DFT results

acac adsorbed on Ni/Si-terminated NiSi(111), acac: acetylacetonate | rev-vdW-DF2 | shortest bond from adsorbate O to surface Si: 1.69 Å | shortest bond from adsorbate C to surface Si: 1.95 Å | longest C-C bond length within the adsorbate: 1.52 Å | longest C-O bond length within the adsorbate: 1.44 Å
O2 on the Si-terminated IrSi(011) surface (axes b < a < c) | rev-vdW-DF2 (remark: some starts fell apart, so it may be short-lived) | shortest bond from adsorbate O to surface Si: 1.72 Å | O-O bond length within the adsorbate: 1.55 Å
O2/t-MoSi2(112) (Si-terminated) | rev-vdW-DF2 (remark: the surface itself rearranges; some starts fell apart, so it may be short-lived) | shortest bond from adsorbate O to surface Si: 1.73 Å | O-O bond length within the adsorbate: 1.52 Å
acetic acid adsorbed on bare CoSi2(111), ending in a Si-Co-Si trilayer, adsorbed as the whole molecule, 0.91 per square nanometre | vdW-DF2 (remark: at best metastable, as a reacted form is lower in r2SCAN+rVV10) | shortest bond from adsorbate O to surface Si: 1.96 Å
CH3O on Ni-terminated δ-Ni2Si(100), axes b < a < c | rev-vdW-DF2 | shortest bond from adsorbate O to surface Si: 1.74 Å | shortest bond from adsorbate O to surface Ni: 2.03 Å | C-H bond length within the adsorbate: 1.10 Å | C-O bond length within the adsorbate: 1.44 Å
atomic O adsorbed on amorphous SiO2 with 4.1 Si-CH3 per nm², 0.69 adsorbates per nm² | r2SCAN+rVV10 (remark: one small patch, and a learned potential made the glass; at best metastable, as a reacted form is lower in r2SCAN+rVV10; a bond of the surface opens) | shortest bond from adsorbate O to surface Si: 1.69 Å | shortest bond from adsorbate O to surface O: 1.47 Å
OH adsorbed on Si(100)-(2×1), with one OH and one H on each dimer, and every OH on the same side of the row, coverage 0.85 per nm², intact | r2SCAN+rVV10 (remark: at best metastable, as a reacted form is lower in r2SCAN+rVV10; a bond of the surface opens) | shortest bond from adsorbate O to surface Si: 1.64 Å | shortest hydrogen bond (O-H···O, from the adsorbate's H to the acceptor): 1.97 Å | largest change in O-H bond length on adsorption: -0.006 Å
SiI3OC(CH3)(CHC(CH3)(O)) adsorbed on the silicon-terminated (011) surface of PtSi (indexed with b < a < c) | rev-vdW-DF2 (remark: a lower, chelated state may have been missed) | shortest bond from adsorbate O to surface Si: 1.67 Å | shortest bond from adsorbate C to surface Si: 1.98 Å | longest C-C bond length within the adsorbate: 1.52 Å | longest C-O bond length within the adsorbate: 1.45 Å | O-Si bond length within the adsorbate: 1.63 Å | longest Si-I bond length within the adsorbate: 2.48 Å
OH surface species on a Mo3Si(110) slab with silicon termination | rev-vdW-DF2 | shortest bond from adsorbate O to surface Si: 1.68 Å | O-H bond length within the adsorbate: 0.97 Å
MeOH adsorbed on bare Si0.5Ge0.5(100), with buckled dimers (p(2×2)), adsorbed as the whole molecule, 0.82 per square nanometre | r2SCAN+rVV10 (remark: one random arrangement of the alloy) | shortest bond from adsorbate O to surface Si: 1.92 Å | largest change in C-O bond length on adsorption: 0.047 Å | largest change in O-H bond length on adsorption: 0.016 Å | largest change in C-H bond length on adsorption: -0.008 Å
CH3O on the Co/Si-terminated (100) surface of CoSi | rev-vdW-DF2 | shortest bond from adsorbate O to surface Si: 1.74 Å | shortest bond from adsorbate O to surface Co: 2.09 Å | longest C-H bond length within the adsorbate: 1.11 Å | C-O bond length within the adsorbate: 1.44 Å
SiH3OC(CH3)(CHC(CH3)(O)) adsorbed on Si-terminated MnP-type RhSi(011) (axes b < a < c) | rev-vdW-DF2 (remark: a lower, chelated state may have been missed) | shortest bond from adsorbate O to surface Si: 1.70 Å | shortest bond from adsorbate C to surface Si: 1.98 Å | longest C-C bond length within the adsorbate: 1.53 Å | longest C-O bond length within the adsorbate: 1.45 Å | O-Si bond length within the adsorbate: 1.66 Å | longest Si-H bond length within the adsorbate: 1.54 Å
SiO surface species on a TaSi2(10-12) slab with silicon termination | rev-vdW-DF2 | shortest bond from adsorbate O to surface Si: 1.75 Å | shortest bond from adsorbate O to surface Ta: 2.20 Å | shortest bond from adsorbate Si to surface Si: 2.56 Å | shortest bond from adsorbate Si to surface Ta: 2.76 Å | O-Si bond length within the adsorbate: 1.80 Å
SiI2OCH(CH3)2 adsorbed on the Si-terminated C54 TiSi2(111) surface | rev-vdW-DF2 | shortest bond from adsorbate O to surface Si: 1.89 Å | shortest bond from adsorbate Si to surface Ti: 2.53 Å | shortest bond from adsorbate Si to surface Si: 2.76 Å | C-C bond length within the adsorbate: 1.51 Å | C-O bond length within the adsorbate: 1.50 Å | O-Si bond length within the adsorbate: 1.79 Å
PO surface species on a NbSi2(10-12) slab with silicon termination | rev-vdW-DF2 (remark: some starts fell apart, so it may be short-lived) | shortest bond from adsorbate O to surface Si: 1.75 Å | shortest bond from adsorbate O to surface Nb: 2.25 Å | shortest bond from adsorbate P to surface Si: 2.27 Å | shortest bond from adsorbate P to surface Nb: 2.67 Å | O-P bond length within the adsorbate: 1.79 Å
COOH on CsCl-structured RuSi(110), mixed Ru/Si termination | rev-vdW-DF2 | shortest bond from adsorbate O to surface Si: 1.84 Å | shortest bond from adsorbate C to surface Ru: 2.03 Å | longest O-C bond length within the adsorbate: 1.33 Å | O-H bond length within the adsorbate: 0.98 Å